First-principles data

Calculations on orthorhombic V2WMoTe8 in Pmm2, orthorhombic with rVV10 yield a density of states within about 0.4 eV of the Fermi level of 0.570 states/eV per atom and a largest spin moment on one atom of 0.741 μB.
Calculations on the Sc_Hf defect (site 2 of 3) in trigonal Hf3TaAl2C2 in P3m1, trigonal (substituted fraction x = 1/12) with r2SCAN+SOC yield a density of states within about 0.4 eV of the Fermi level of 0.325 states/eV per atom.
With DFT-r2SCAN, we obtain for the Sb_Mo defect in monoclinic WMoO4 in C2/m, monoclinic (substituted fraction x = 1/6) (remark: doubtful) a substitution energy of 4.33 eV.
Calculations on the (10-10) trigonal KFeMo2O8 surface in P-3m1, trigonal (thickness t = 14.8 Å) with vdW-DF2 (remark: doubtful) yield an electron affinity of 5.35 eV.
With r2SCAN+rVV10, we obtain for the Si_Ge defect in cubic Ti4Co7Ge6 in Im-3m, cubic (substituted fraction x = 1/12) a density of states within about 0.4 eV of the Fermi level of 0.729 states/eV per atom.
With SG4, we obtain for triclinic Ga4AsPSb2 in P-1, triclinic a density of states within about 0.4 eV of the Fermi level of 0.427 states/eV per atom.
Calculations on a neutral H vacancy in Cu2PtC6N8H6 in P-3m1 (69-atom cell, from the pure elements) with SevenNet-0 (machine-learned potential) (remark: doubtful: it includes the strain energy of another functional's geometry) yield a formation energy of 2.25 eV.
Calculations on orthorhombic MgYHgTl in Imm2, orthorhombic with HSEsol yield a calculated band gap of 0.00 eV.